First-principles data

K2PuB2O6 (R-3m)
functional: HSE06
calculated band gap: 2.77 eV

yttrium pentaphosphide (P21/m)
functional: HSE06
calculated band gap: 0.70 eV